Compound  System  Theory  Remark  Result
a-HfO2 with an OH site density of 6.7 sites/nm²  reaction O-H* + GaMe3 → O-GaMe2* + CH4 (GaMe3 = trimethylgallium) at a full inhibitor layer of butanethiol (bound by BuSH + OH* → C4H9S* + H2O; 3.3 per nm²), less one molecule per cell,, lateral cell area: 1.19 nm²  r²SCAN+rVV10  not checked against measurements; one patch of a glass that a learned potential made  transition-state energy relative to the separated reactants -0.11 eV; Ea from the adsorbed state 0.88 eV; shift of the transition-state energy by the inhibitor, inhibited less uninhibited surface, each at its best site 0.54 eV; E(adsorbed products) − E(separated reactants) -1.05 eV; reaction energy from the separated reactants to the separated products -0.90 eV
bare amorphous Al2O3 surface  reaction Ru(tmm)(CO)3 → Ru(tmm)(CO)2* + CO (Ru(tmm)(CO)3 = tricarbonyl(trimethylenemethane)ruthenium) at a full inhibitor layer of (dimethylamino)trimethylsilane (bound by SiMe3(NMe2) → SiC4H12N* + CH3*; 0.9 per nm²), lateral cell area: 1.11 nm²  ωB97M-V//r²SCAN+rVV10  not checked against measurements; an unconfirmed saddle; one patch of a glass that a learned potential made  transition-state energy relative to the separated reactants 0.48 eV; Ea from the adsorbed state 1.44 eV; shift of the transition-state energy by the inhibitor, inhibited less uninhibited surface, each at its best site 0.64 eV
bare Cu(111)  reaction [C4H9S]* + RuCpEt(CO)2 → Et* + [C4H9S]Ru(C5H5)(CO)2 (RuCpEt(CO)2 = dicarbonyl(cyclopentadienyl)(ethyl)ruthenium) at a full inhibitor layer of butanethiol (bound by BuSH → C4H9S* + ½ H2; 6.1 per nm²), less one molecule per cell,, 1.48 nm² cell, gas at 10 Pa  transition-state theory on rev-vdW-DF2//r²SCAN+rVV10  not checked against measurements; from a constrained structure, not a true saddle; with estimated vibrations  log10 of the forward rate constant from the adsorbed state (s⁻¹) at 250 °C -30.8
clean ruthenium (0001) surface  reaction [C8H17O3P]H* + HfCp(NMe2)3 → [C8H17O3P]Hf(C5H5)(NMe2)2* + HNMe2 (HfCp(NMe2)3 = (cyclopentadienyl)tris(dimethylamido)hafnium) at a full inhibitor layer of octylphosphonic acid (bound by OctPO3H2 → PC8H18O3* + ½ H2; 5.7 per nm²), less one molecule per cell,, lateral cell area: 1.57 nm²  rev-vdW-DF2//r²SCAN+rVV10  not checked against measurements; from a constrained structure, not a true saddle; the reference layer relaxed to a lower form  transition-state energy relative to the separated reactants 6.76 eV; Ea from the adsorbed state 7.42 eV
clean tungsten (110) surface  reaction HfCp(OMe)3 → C8H13HfO3* + H* (by C-H scission; HfCp(OMe)3 = (cyclopentadienyl)trimethoxohafnium) at a full inhibitor layer of acetic acid (bound by AcOH → C2H3O2* + ½ H2; 7.4 per nm²), less one molecule per cell,, 1.48 nm² periodic slab, gas held at 10 Pa  transition-state theory on optB88-vdW//r²SCAN+rVV10  not checked against measurements; with estimated vibrations  log10 of the forward rate constant from the adsorbed state (s⁻¹) at 250 °C -9.2
clean TiN(100) surface  reaction [C4H9S]* + WF6 → F* + [C4H9S]WF5 at a full inhibitor layer of butanethiol (bound by BuSH → C4H9S* + ½ H2; 5.6 per nm²), less one molecule per cell,, 1.78 nm² periodic slab, gas held at 10 Pa  transition-state theory on rev-vdW-DF2//r²SCAN+rVV10  not checked against measurements; from a constrained structure, not a true saddle; the reference layer relaxed to a lower form; the top may be a constrained point on the way into the layer; with estimated vibrations  Arrhenius activation energy at 400 °C, relative to the adsorbed state 0.79 eV; log10 of the forward rate constant from the adsorbed state (s⁻¹) at 400 °C 4.9; log10 of the reactive uptake coefficient at 400 °C -8.1
methyl-functionalized amorphous SiO2 (model of SiOCH) with 2.8 Si-CH3/nm² and 1.4 OH/nm²  reaction [C7H18NO2Si]* + Ru(tmm)(CO)3 → [C7H18NO2Si]Ru(tmm)(CO)2* + CO (Ru(tmm)(CO)3 = tricarbonyl(trimethylenemethane)ruthenium) at a full inhibitor layer of (3-aminopropyl)triethoxysilane (bound by APTES + H* → SiC7H18NO2* + C2H6O; 0.7 per nm²), 1.45 nm² periodic slab, gas held at 10 Pa  transition-state theory on r²SCAN+rVV10  not checked against measurements; one patch of a glass that a learned potential made; the slab may have a lower form; with estimated vibrations  EA (Arrhenius) for volatile product desorption at 250 °C 0.17 eV; log10 A (s⁻¹) for desorption of the gaseous product at 250 °C 14.0; log10 of the first-order rate constant for desorption of the gaseous product in s⁻¹ at 250 °C 12.4
a-Si3N4 slab terminated by NH2 (4.3 nm⁻²) and NH (4.3 nm⁻²)  bis(ethylcyclopentadienyl)ruthenium adsorbed on a full inhibitor layer of 1,2-ethanedithiol (bound by ethanedithiol + NH2* → C2H5S2* + NH3; 3.4 per nm²), 1.16 nm² periodic slab, gas held at 10 Pa  transition-state theory on ωB97M-V//r²SCAN+rVV10  not checked against measurements; crowded by its periodic images; one patch of a glass that a learned potential made; the reference layer relaxed to a lower form; the slab has a lower form; with estimated vibrations  base-10 logarithm of the equilibrium fractional coverage of the intact adsorbate at 250 °C, without reactions -6.7
hydroxylated hexagonal La2O3(0001) (10.0 OH/nm²)  reaction O-H* + Ru(EtCp)2 → O-Ru(EtCp)* + EtCpH (Ru(EtCp)2 = bis(ethylcyclopentadienyl)ruthenium) at a full inhibitor layer of butanethiol (bound by BuSH + OH* → C4H9S* + H2O; 5.8 per nm²), less one molecule per cell,, 1.20 nm² periodic slab, gas held at 10 Pa  transition-state theory on optB88-vdW//r²SCAN+rVV10  not checked against measurements; from a constrained structure, not a true saddle; the final products' energy is unknown; the slab has a lower form; the surface has many forms, and lower ones may exist; with estimated vibrations  log10 of the net turnover frequency in s⁻¹ at 150 °C, neglecting competing reactions -73.9; log10 of the net turnover frequency in s⁻¹ at 250 °C, neglecting competing reactions -60.1; log10 of the net turnover frequency in s⁻¹ at 350 °C, neglecting competing reactions -50.7
model of the native oxide film on cobalt, wurtzite CoO(0001) with bridging OH at a surface density of 5.7 nm⁻²  Mo(C6H6)2 adsorbed, lateral cell area: 1.40 nm²  r²SCAN+rVV10  -  shortest adsorbate–surface Mo–H distance (Mo of the adsorbate, H of the surface) 2.78 Å; net charge of the adsorbed molecule by Bader charge analysis 0.05 e
model native oxide of Mo: a-MoO3, 4.1 OH nm⁻²  reaction O-H* + Hf(MeCp)2Me2 → O-Hf(MeCp)2Me* + CH4 (Hf(MeCp)2Me2 = dimethylbis(methylcyclopentadienyl)hafnium), 1.46 nm² periodic slab, gas held at 10 Pa  transition-state theory on optB88-vdW//r²SCAN+rVV10  r2SCAN+rVV10 missed its lab check on sticking probabilities; from a constrained structure, not a true saddle; one patch of a glass that a learned potential made; with estimated vibrations  log10 of the net turnover frequency in s⁻¹ at 150 °C, neglecting competing reactions 4.1; log10 of the net turnover frequency in s⁻¹ at 250 °C, neglecting competing reactions 4.0; log10 of the net turnover frequency in s⁻¹ at 350 °C, neglecting competing reactions 3.5; log10 of the net turnover frequency in s⁻¹ at 450 °C, neglecting competing reactions 2.9